r²SCAN predicts that Hf₀.₂₅Zr₀.₇₅O₂:Si (Pca2₁, Si on 6.25% of cation sites) (stress-free, one quasi-random Zr23Hf7Si2O64 cell, uniform polarization reversal through the tetragonal structure) (remark: not checked against measurements; a more distorted form of the stress-free polar phase is lower) has a switching barrier of 15.6 meV per formula unit, an energy of the reversed state relative to the start, with the dopants left in place of 13.8 meV per formula unit and a spontaneous polarization (half the charge switched along c) of 37.4 μC/cm².